First-principles data

DFT (PBEsol) gives CoNiAl (P3m1, trigonal) (remark: without LO-TO splitting) a highest zone-center phonon frequency of 376 cm-1.
DFT (PBEsol) gives Ga2Al2SbAs3 (P3m1, trigonal) (remark: without LO-TO splitting) a highest zone-center phonon frequency of 360 cm-1.
HSE06 hybrid DFT predicts that Sc5AuAg4 (P4/mmm, tetragonal) (remark: without LO-TO splitting) has a highest zone-center phonon frequency of 236 cm-1.
DFT (PBEsol) gives ScSe4 (P4/mcc, tetragonal) (remark: without LO-TO splitting) a highest zone-center phonon frequency of 264 cm-1.
PET-OMAD-S (machine-learned potential) predicts that CdHg2Zn2S5 (C2221, orthorhombic) (remark: without LO-TO splitting) has a highest zone-center phonon frequency of 318 cm-1.
MACE-MPA-0 (machine-learned potential) gives HfAlCN (P3m1, trigonal) (remark: without LO-TO splitting) a highest zone-center phonon frequency of 600 cm-1.
PET-OMat-S (machine-learned potential) gives Lu2N (P63mc, hexagonal) (remark: without LO-TO splitting) a highest zone-center phonon frequency of 365 cm-1.
MACE-MPA-0 (machine-learned potential) gives Sr3CoN3 (Cmcm, orthorhombic) (remark: without LO-TO splitting) a highest zone-center phonon frequency of 554 cm-1.
MACE-MPA-0 (machine-learned potential) gives Co2NiPtAl4 (Pmm2, orthorhombic) (remark: without LO-TO splitting) a highest zone-center phonon frequency of 356 cm-1.
DFT (PBEsol) predicts that Cd5Cu (P4/mmm) (remark: without LO-TO splitting) has a highest zone-center phonon frequency of 155 cm-1.
PET-MAD-S 1.6 (machine-learned potential) gives WMoRu5Ag (Amm2) (remark: without LO-TO splitting) a highest zone-center phonon frequency of 249 cm-1.
EAM (force field) predicts that Pd3Ni5 (P4/mmm) (remark: without LO-TO splitting) has a highest zone-center phonon frequency of 272 cm-1.
AM05 gives MgSn2As2 (R-3m, rhombohedral) (remark: without LO-TO splitting) a highest zone-center phonon frequency of 208 cm-1.
PET-OMAD-S (machine-learned potential) predicts that HfAl12 (Fm-3m) (remark: without LO-TO splitting) has a highest zone-center phonon frequency of 480 cm-1.
PET-OMat-S (machine-learned potential) predicts that Zr10NbW (P-1) (remark: without LO-TO splitting) has a highest zone-center phonon frequency of 176 cm-1.
HSE06 hybrid DFT gives Zr6SnBi2 (P-62m) (remark: without LO-TO splitting) a highest zone-center phonon frequency of 256 cm-1.
r²SCAN+D3(BJ) gives C6H16Al2Cl4N2 (P-1) (remark: without LO-TO splitting) a highest zone-center phonon frequency of 3135 cm-1.
MACE-MPA-0 (machine-learned potential) predicts that HfCuGa (P-62m, hexagonal) (remark: without LO-TO splitting) has a highest zone-center phonon frequency of 211 cm-1.
HSEsol predicts that ZrFePd2 (I4/mmm, tetragonal) (remark: without LO-TO splitting) has a highest zone-center phonon frequency of 237 cm-1.
SevenNet-0 (machine-learned potential) gives Cu2HPTe4 (P1, triclinic) (remark: without LO-TO splitting) a highest zone-center phonon frequency of 1934 cm-1.
HSE06+D3(BJ) predicts that C2H3AuClN (P21/m, monoclinic) (external pressure of 2 GPa) (remark: without LO-TO splitting) has a highest zone-center phonon frequency of 3161 cm-1.
PET-OMAD-S (machine-learned potential) predicts that Au2InBS4 (I-4) (remark: without LO-TO splitting) has a highest zone-center phonon frequency of 596 cm-1.
HSE06+D3(BJ) predicts that C8H6Se2 (P21/c, monoclinic) (external pressure of 6 GPa) (remark: without LO-TO splitting) has a highest zone-center phonon frequency of 3308 cm-1.
r²SCAN+D3(BJ) gives C6H4S4 (P-1) (remark: without LO-TO splitting) a highest zone-center phonon frequency of 3225 cm-1.
DFT (PBEsol) gives Mo2CrMn (Fm-3m, cubic) (remark: without LO-TO splitting) a highest zone-center phonon frequency of 260 cm-1.
SevenNet-0+D3(BJ) (machine-learned potential) gives C4H12Br4CuN2 (C2/c, monoclinic) (remark: doubtful: it relaxed to a cell whose proportions differ from the given one's by over 8%; without LO-TO splitting) a highest zone-center phonon frequency of 3054 cm-1.
PET-OMat-S (machine-learned potential) predicts that AuCu5P (P4/mmm, tetragonal) (remark: without LO-TO splitting) has a highest zone-center phonon frequency of 310 cm-1.
r2SCAN meta-GGA gives fluorite-type NiSi2 ((001) plane strained biaxially by -0.75%) (remark: without LO-TO splitting) a highest zone-center phonon frequency of 341 cm-1.
DFT (PBEsol) predicts that Pb4Ga4GeS12 (P-421c, tetragonal) ((001) plane strained biaxially by +3.6%) (remark: without LO-TO splitting) has a highest zone-center phonon frequency of 380 cm-1.
PET-OMat-S (machine-learned potential) predicts that Cr2TiNbN4 (Cm, monoclinic) (remark: without LO-TO splitting) has a highest zone-center phonon frequency of 611 cm-1.
HSE06 hybrid DFT gives Ca3CuN2O (P4/mmm, tetragonal) (remark: without LO-TO splitting) a highest zone-center phonon frequency of 680 cm-1.
DFT (PBEsol) gives TiNbAs (P4/nmm, tetragonal) (remark: without LO-TO splitting) a highest zone-center phonon frequency of 282 cm-1.